Calculated properties

formula	space group	system	functional	remark	result
amorphous Ga-Zn oxide (Ga:Zn = 5:1)	-	Ga atom (neighbours O at 1.82, 1.85 and 1.86 Å; H at 1.60 Å; nearest metal Zn at 3.10 Å; 1.6 Å from the defect) at an O vacancy holding one H (charge +1; as H on metal; the missing O was bonded to 2 Ga and 2 Zn; nearest metals Ga at 1.9 Å, Zn at 2.0 Å, Zn at 2.3 Å, Ga at 2.4 Å and Ga at 3.2 Å)	LAK ΔSCF on r2SCAN geometries	not checked against measurements; a learned potential made the glass; without the cell's charged background, about 0.2 eV higher per unit of positive charge	core-level Ga 2p binding-energy shift (relative to its element's mean in the defect-free film) 0.22 eV
diamond (carbon)	-	H_{C}, neutral, 1 unpaired electron, H relaxed off the site	PBEsol	its small supercell probably lowers the symmetry; from a small supercell, whose images affect the defect strongly	distance from H to C (the 4th nearest C among the neighbors of H and of its starting site) 1.97 Å; stretching force constant between H and C (the 4th nearest C among the neighbors of H and of its starting site) 1.0 eV/Å²
an isolated pair of neutral V and La atoms	-	lowest electronic state found, relative to the separate atoms	scalar-relativistic ωB97M-V	not checked against measurements	interaction energy (0.3 Å apart) 8104.4 eV; interaction energy (0.35 Å apart) 5472.9 eV; interaction energy (0.4 Å apart) 3858.3 eV; interaction energy (0.45 Å apart) 2776.5 eV; interaction energy (0.5 Å apart) 1995.2 eV; interaction energy (0.6 Å apart) 1072.5 eV
the reaction cyclo[C(CH2CH3)(SiH3)CHCHCHCH]* → cyclo[C(CH2CH3)(SiH2)CHCHCHCH]* + H* on Ru/Si-terminated CsCl-type RuSi(110)	-	-	RPBE//rev-vdW-DF2	not checked against measurements	reaction energy (each species adsorbed separately) -0.03 eV
H interstitial in low-density amorphous InGaZnO₄ (5.24 g/cm³)	-	Fermi level at the conduction band minimum, against ½H2	HISS	a learned potential made the glass; not checked against measurements	standard deviation over sites of the formation energy (charge +1) 0.27 eV; standard deviation over sites of the formation energy (charge -1, counting only the hydride at -1) 0.31 eV
CaTiO₃ (perovskite, 8 f.u. cell, 1 Mg in place of Ti, 2 La in place of Ca)	-	lowest arrangement found, stress-free, space group P1, pseudocubic axes a ≤ b ≤ c	PBEsol	not checked against measurements; the perovskite cell's tilts and polarity may come from its cation order; functionals disagree on how polar it is; includes local shifts around the defects	mean polar displacement of Ti along a 0.006 Å; mean polar displacement of Ti along b 0.008 Å; mean polar displacement of Ti along c 0.058 Å
vacuum-separated HfO₂ (-111) slab containing 6 cation layers and constructed from the monoclinic structure (space group P21/c)	-	bare, doped with 2 Sc for Hf and 1 O vacancy per 44 Å² cell, dopants in the outermost cation layer	r2SCAN on r2SCAN+rVV10 geometries	the same calculation in r2SCAN+rVV10 missed its lab check	segregation energy from the film's middle (negative if favorable) -0.723 eV per Sc
diffusion of Fe along the Σ9 (221)[1-10] symmetric tilt grain boundary of fcc Cu	-	-	PBEsol	the same calculation in r2SCAN missed its lab check	activation energy including any defect formation (along [1-10]) 1.15 eV; activation energy including any defect formation (along [11-4]) 1.16 eV; activation energy in the easiest direction minus the bulk's -1.01 eV; activation energy in the easiest direction minus the bulk's, plus the segregation energy -1.05 eV
gold	Fm-3m	jump of one solute Zn atom into a neighboring Au vacancy, 2.92 Å jump with fractional vector 0, 0.5, 0.5	r2SCAN + a wind-force scattering model	this method missed its lab check	electron-wind coefficient K, the wind's effective charge times the resistivity (negative if pushed along the electron flow) (current along the jump) -79 μΩ cm
amorphous HfO2 with 6.7 OH per nm²	-	reaction [C5H7O2]* + HfCl4 → Cl* + [C5H7O2]HfCl3* at a full inhibitor layer of acetylacetone (enol) (bound by Hacac + OH* → C5H7O2* + H2O; 3.3 per nm²), 1.19 nm² cell, gas at 10 Pa	transition-state theory on HSE06-D3(BJ)//r2SCAN+rVV10	not checked against measurements; from a constrained structure, not a true saddle; one patch of a glass that a learned potential made; the top may be a constrained point on the way into the layer; with estimated vibrations	Arrhenius activation energy of the reaction from the adsorbed state (250 °C) 0.15 eV; log10 of the rate constant of the reaction from the adsorbed state in s⁻¹ (250 °C) 12.1; log10 of the forward rate per site in s⁻¹, ignoring the reverse reaction (250 °C) 3.6
silicon (100) surface (2×1) whose dimers each carry one hydrogen atom and one OH group, with all the groups on the same side of the row	-	surface O atom (bonded to 2 H and Si; donating an H bond to O; level with the adsorbate-free surface's top heavy atom) beside reacted HBr (split into Br (with no bond to the surface) and H (on O)), coverage 0.85 per nm²	HSE06 ΔSCF on r2SCAN+rVV10 geometries	its lab check passed, but had no case like this; other products may be lower	core-level O 1s binding energy (from the vacuum level of the adsorbate-free surface, calibrated to one measured line) 538.20 eV
amorphous Si₃N₄ film surface with NH₂ and NH site densities of 4.3 and 4.3 nm⁻², respectively	-	reaction N-[C3H7Cl2Si]* + Ru(EtCp)2 → N-Ru(EtCp)* + [C3H7Cl2Si]EtCp (Ru(EtCp)2 = bis(ethylcyclopentadienyl)ruthenium) at a full inhibitor layer of trichloro(propyl)silane (bound by Si(nPr)Cl3 + H* → SiC3H7Cl2* + HCl; 2.6 per nm²), 1.16 nm² cell, gas at 10 Pa	transition-state theory on ωB97M-V//r2SCAN+rVV10	not checked against measurements; from a constrained structure, not a true saddle; its edge-sharing tetrahedra may be unusually reactive; one patch of a glass that a learned potential made; the slab has a lower form; with estimated vibrations	log10 of the rate constant of the reaction from the adsorbed state in s⁻¹ (250 °C) -48.1
amorphous In-Ga-Zn-O (In:Ga:Zn = 10:1:1)	-	O atom (bonded to 4 In; 3.13 Å from the defect) at an O vacancy holding one H (charge +1; as H on metal; the missing O was bonded to 4 In; nearest metals In at 2.2 Å, In at 2.2 Å, In at 2.3 Å, In at 2.3 Å and In at 3.4 Å)	r2SCAN	not checked against measurements; a learned potential made the glass; without the cell's charged background, about 0.2 eV higher per unit of positive charge; with the core hole its sign may differ	initial-state O 1s binding-energy shift (relative to its element's mean in the defect-free film) 0.50 eV; initial-state O 1s binding-energy shift (relative to the same atom without the defect) 0.11 eV
hydroxylated α-Al2O3(0001), with 15.3 bridging OH per nm²	-	Si atom (bonded to 3 Cl and Si) of intact adsorbed Si2Cl6, coverage 0.73 per nm²	r2SCAN on r2SCAN+rVV10 geometries	partly dissociated, with a bond stretched by over 18%; a bond of the surface opens	Bader charge of Si (ground state) 2.01 e; Bader charge of Si (with the core hole, counting its charge) 1.35 e; adsorbate's gain of Bader electrons with the core hole (which overstates the charge transfer) 0.13
previously bare (111) facet of bixbyite-phase In₂O₃ on which O atoms at an areal density of 6.8 nm⁻² have each been replaced with 2 F	-	1.78 nm² cell	HSE06//r2SCAN+rVV10	a rebuilt layer, which a real surface needn't reach	shift of the vacuum level from the unmodified surface (against the potential deep in the slab) 0.89 eV
single-atom Zn on a free-standing graphene monolayer with a C divacancy	-	where it lands	r2SCAN+rVV10	-	Bader charge of Zn 0.10 e; Hirshfeld moment of Zn 0.00 μB; net spin moment 0 μB; shortest Zn-C distance 3.16 Å
O on N's site in a stack of amorphous HfO2 between TaN(001) electrodes with 4.8 more O per nm²	-	4.4 Å inside the electrode from interface 1, at a site bonded to 6 Ta, 8.0×10¹³ per cm²	HSE06	one site in one model; not checked against measurements	formation energy at the electrode's Fermi level (against O2 molecules and N2 molecules) -0.98 eV
CaAu₅	F-43m	r2SCAN structure	r2SCAN + SOC + Boltzmann transport with a constant mean free path	the same calculation in r2SCAN missed its lab check	apparent carrier density from the size of the mean Hall coefficient at 295 K 3.30 ×10²² cm⁻³; Hall mobility at 295 K per nm of mean free path 0.950 cm²/(V s)
single copper atom on the (111) face of platinum	-	-	r2SCAN+rVV10	this method missed its lab check on metal adatoms; the program warned about an electronic state	adsorption energy from the free atom (negative if bound) -3.730 eV
gaseous CdMe	-	name: methylcadmium	B2GP-PLYP-D3(BJ)//ωB97X-D3(BJ)	not checked against measurements	vertical ionization energy 7.06 eV; adiabatic ionization energy 7.01 eV; vertical electron affinity 0.81 eV; adiabatic electron affinity 0.91 eV; anion vertical detachment energy 0.94 eV
non-crystalline SiO₂ with 4.1 surface OH groups per square nanometer	-	reaction O-[C2H6ClSi]* + Hf(NMe2)4 → O-Hf(NMe2)3* + [C2H6ClSi]NMe2 (Hf(NMe2)4 = tetrakis(dimethylamido)hafnium) at a full inhibitor layer of dichlorodimethylsilane (bound by SiMe2Cl2 + H* → SiC2H6Cl* + HCl; 2.8 per nm²), 1.45 nm² cell, gas at 10 Pa	transition-state theory on ωB97M-V//r2SCAN+rVV10	not checked against measurements; an unconfirmed saddle; one patch of a glass that a learned potential made; the slab has a lower form; with estimated vibrations	log10 of the net rate per site in s⁻¹, ignoring competing reactions (150 °C) -27.5; log10 of the net rate per site in s⁻¹, ignoring competing reactions (250 °C) -23.3; log10 of the net rate per site in s⁻¹, ignoring competing reactions (350 °C) -20.4
structurally distorted (100)-oriented cubic TaN with a bare surface	-	C atom (bonded to 3 H and Si, and to Ta of the surface) of intact adsorbed SiMe2(NMe2)2, coverage 0.65 per nm²	RPBE ΔSCF on r2SCAN+rVV10 geometries	its lab check passed, but had no case like this; the thin slab distorts; the surface is metastable, as it has a lower form; partly dissociated, with a bond stretched by over 18%; the slab is probably too thin, so it may be 0.4 eV off	core-level C 1s binding energy (from the Fermi level, calibrated to one measured line) 285.28 eV
the gas-phase reaction TiCl3(OMe) → TiCl2(OMe) + Cl	-	-	a collision-limit estimate on ωB97M-V//PBE0-D3(BJ)	not checked against measurements	log10 of an upper bound on the high-pressure rate constant in s⁻¹ (200 °C) -22.5; log10 of an upper bound on the high-pressure rate constant in s⁻¹ (300 °C) -15.4; log10 of an upper bound on the high-pressure rate constant in s⁻¹ (400 °C) -10.5
reaction Cu(hfac)(vtms)* → Cu(CF3C(O)CC(CF3)O)(vtms)* + H* on Al-terminated θ-CuAl2(001) precovered with 5.5 CH3 per nm²	-	1.83 nm² cell, hfac: hexafluoroacetylacetonate, vtms: vinyltrimethylsilane, SiC5H12	harmonic transition-state theory on rev-vdW-DF2	this method missed its lab check on clean surfaces' barriers; the surface itself rearranges; the layer rearranges into a higher form than its reference, and a lower one may exist; may be too fast, as any rise to the separated fragments isn't counted	log10 of the reaction probability per collision from the gas (300 °C, if the layer doesn't block it) -5.1
clean W(110)	-	ordered monolayer of the thiol C6H5F9S (R-SH → RS* + ½ H2, R = 1H,1H,2H,2H-perfluorohexyl), 3.54 molecules per nm², 1 per cell	optB88-vdW on rev-vdW-DF2 geometries	not checked against measurements; noisy by about 0.05 eV	work function of the uncoated surface 5.06 eV
clean Mo(110)	-	MoCl5 adsorbed on a full inhibitor layer of pyrrole (bound by pyrrole → C4H4N* + ½ H2; 4.6 per nm²), 1.54 nm² cell	r2SCAN+rVV10	not checked against measurements; the adsorbed precursor is ionized, so this holds only at about one per cell	molecular adsorption energy (negative if bound) -2.31 eV
splitting of a free CoOF molecule into neutral CoF and O fragments	-	-	PBE0-D3(BJ)//ωB97X-D3(BJ)	not checked against measurements; a ground state's spin is unsure	bond dissociation energy at 0 K 4.38 eV
F/RuAl(110) with 4.0 F atoms nm⁻² adsorbed on the originally clean surface	-	removal of one surface atom as AlF3(g), 1.00 nm² cell	r2SCAN+rVV10	not checked against measurements; a rebuilt layer, which a real surface needn't reach; an upper bound; r2SCAN+rVV10's magnetism here may be an artefact	removal energy (at the easiest site found, with any ligands taken from the surface) 2.21 eV
dimolybdenum nitride	I4₁/amd	randomly placed Mo vacancies, 12.0 per 100 lattice sites, or 18% of the Mo sites	LDA on PBEsol geometries	the perfect host distorts too; even the perfect host changes shape in PBEsol, so it may not keep this structure	density of states at the Fermi level 0.53 states/(eV atom)
titanium monosilicide	Pnma	Fᵢ	RPBE	not checked against measurements	formation energy relative to that of F's most stable site (extreme Ti-rich limit, where a native defect costs no energy) 2.80 eV; formation energy relative to that of F's most stable site (extreme Si-rich limit, where a native defect costs no energy) 0.88 eV; formation energy relative to that of F's most stable site (chemical potentials midway between their two extremes) 1.20 eV
F_i in a-In-Ga-O (In:Ga = 2:1)	-	at a site where it rests at charge -1 as a fluoride ion, with F bonded to Ga at 1.98 Å, In at 2.21 Å, In at 2.35 Å, Fermi level at the conduction band minimum, against ½F2	HSE06	a learned potential made the glass; not checked against measurements; one site in one model	formation energy (charge -1) -3.31 eV
N–As pair (neutral atoms, isolated)	-	lowest electronic state found, classical scattering by the repulsive part of the potential, by centre-of-mass energy	scalar-relativistic CCSD(T)	not checked against measurements; less sure, as one determinant describes the pair poorly	momentum-transfer cross section (at 1000 eV) 0.629 Å²; momentum-transfer cross section (at 3000 eV) 0.275 Å²